Simulation summary

formula  case  theory  remark  result
initially clean β-Si3N4(10-10) with 9.1 Cl/nm² adsorbed  reaction Cl(g) → Cl(surface), 1.32 nm² cell  r²SCAN+rVV10  not checked against measurements; a rebuilt layer, which a real surface needn't reach  mean reaction energy (from zero up to this coverage) -3.03 eV
clean Cu(110) surface after uptake of 8.4 S atoms/nm²  reaction H2S(g) → S(surface) + H2(g), 0.72 nm² cell  RPBE//r²SCAN+rVV10  r2SCAN+rVV10 missed its lab check; a rebuilt layer, which a real surface needn't reach  mean reaction energy (from zero up to this coverage) -0.75 eV
initially unpassivated, dimerized silicon (100) in the buckled p(2×2) structure, after adsorbing 3.4 fluorine atoms per nm²  reaction HF(g) → F(surface) + 1/2 H2(g), 1.18 nm² cell  HSE06//r²SCAN+rVV10  r2SCAN+rVV10 missed its lab check on metals  mean reaction energy (from zero up to this coverage) -1.87 eV
InP (110) surface, bare before adsorption, with 8.2 × 10¹⁴ F atoms/cm² adsorbed  reaction HF(g) → F(surface) + 1/2 H2(g), 1.47 nm² cell  RPBE//r²SCAN+rVV10  r2SCAN+rVV10 missed its lab check on metals; a rebuilt layer, which a real surface needn't reach  mean reaction energy (from zero up to this coverage) -0.38 eV
clean Al(110) surface after uptake of 26.7 H atoms/nm²  reaction H(g) → H(surface), 0.90 nm² cell  r²SCAN+rVV10  this method missed its lab check; a rebuilt layer, which a real surface needn't reach  mean reaction energy (from zero up to this coverage) -2.37 eV
AlN(10-10), with one OH on each top Al and one H on each top N, after replacing 6.5 OH per nm² by Cl  reaction OH(surface) + HCl(g) → Cl(surface) + H2O(g), 0.93 nm² cell  r²SCAN+rVV10  not checked against measurements; the starting surface has a lower form  mean reaction energy (from zero up to this coverage) -0.03 eV; mean reaction energy (from 4.3 per nm² up to this coverage) 0.12 eV
amorphous HfO2 with 6.7 OH per nm², after replacing 0.8 OH per nm² by Br  reaction OH(surface) + HBr(g) → Br(surface) + H2O(g), 1.20 nm² cell  r²SCAN+rVV10  not checked against measurements; one patch of a glass that a learned potential made  mean reaction energy (from zero up to this coverage) -0.73 eV
initially bare Si0.5Ge0.5(100), with buckled dimers (p(2×2)), after adsorbing 13.1 Br per nm²  reaction 1/2 Br2(g) → Br(surface), 1.23 nm² cell  RPBE//r²SCAN+rVV10  r2SCAN+rVV10 missed its lab check on metals; a rebuilt layer, which a real surface needn't reach; one random arrangement of the alloy  mean reaction energy (from zero up to this coverage) -1.12 eV; mean reaction energy (from 9.8 per nm² up to this coverage) -0.90 eV
amorphous InGaZnO4 with 0.9 HCl nm⁻² adsorbed on the clean surface  reaction HCl(g) → HCl(surface, split or whole), 1.16 nm² cell  RPBE//r²SCAN+rVV10  not checked against measurements; one patch of a glass that a learned potential made  mean reaction energy (from zero up to this coverage) -1.84 eV
NiAl (110) surface, bare before adsorption, with 13.0 × 10¹⁴ F atoms/cm² adsorbed  reaction F(g) → F(surface), 0.92 nm² cell  r²SCAN+rVV10  this method missed its lab check; a rebuilt layer, which a real surface needn't reach  mean reaction energy (from zero up to this coverage) -5.34 eV
amorphous Al2O3 with 0.9 oxygen atoms per nm² of its clean surface exchanged for fluorine at 2 F per O  reaction O(surface) + F2(g) → 2 F(surface) + 1/2 O2(g), 1.11 nm² cell  rev-vdW-DF2//r²SCAN+rVV10  not checked against measurements; a rebuilt layer, which a real surface needn't reach; one patch of a glass that a learned potential made; the slab may be too thin  mean reaction energy (from zero up to this coverage) -5.90 eV
clean Mo(100) surface after uptake of 10.1 S atoms/nm²  reaction H2S(g) → S(surface) + H2(g), 0.79 nm² cell  rev-vdW-DF2//r²SCAN+rVV10  r2SCAN+rVV10 missed its lab check; r2SCAN+rVV10's magnetism here may be an artefact  mean reaction energy (from zero up to this coverage) -2.83 eV
initially bare TiN(100), after adsorbing 16.8 H per nm²  reaction 1/2 H2(g) → H(surface), 0.71 nm² cell  rev-vdW-DF2//r²SCAN+rVV10  not checked against measurements; a rebuilt layer, which a real surface needn't reach  mean reaction energy (from zero up to this coverage) 0.05 eV; mean reaction energy (from 11.2 per nm² up to this coverage) -0.01 eV
clean Pt(111) surface after uptake of 7.5 H atoms/nm²  reaction H(g) → H(surface), 0.80 nm² cell  RPBE//r²SCAN+rVV10  r2SCAN+rVV10 missed its lab check; r2SCAN+rVV10's magnetism here may be an artefact  mean reaction energy (from zero up to this coverage) -2.60 eV
rearranged form of amorphous SiO2 with free OH, after adsorbing 0.7 HCl per nm²  reaction HCl(g) → HCl(surface, split or whole), 1.45 nm² cell  HSE06//r²SCAN+rVV10  not checked against measurements; a rebuilt layer, which a real surface needn't reach; its edge-sharing tetrahedra may be unusually reactive; one patch of a glass that a learned potential made  mean reaction energy (from zero up to this coverage) -1.35 eV
TiO2(101) (anatase, initially bare) after HBr adsorption to a surface coverage of 0.9 per square nanometer  reaction HBr(g) → HBr(surface, split or whole), 1.16 nm² cell  RPBE//r²SCAN+rVV10  not checked against measurements  mean reaction energy (from zero up to this coverage) -0.43 eV
hydroxylated β-Ga2O3(010) (terminal OH: 5.8 nm⁻², bridging OH: 5.8 nm⁻²) after 8.7 OH → Br substitutions per nm²  reaction OH(surface) + 1/2 Br2(g) → Br(surface) + 1/2 O2(g) + 1/2 H2(g), 1.37 nm² cell  RPBE//r²SCAN+rVV10  not checked against measurements; a rebuilt layer, which a real surface needn't reach  mean reaction energy (from zero up to this coverage) 1.65 eV
monolayer MoS2, after replacing 1.4 S per nm² by Cl  reaction S(surface) + HCl(g) + 1/2 H2(g) → Cl(surface) + H2S(g), 1.40 nm² cell  rev-vdW-DF2//r²SCAN+rVV10  not checked against measurements  mean reaction energy (from zero up to this coverage) 1.82 eV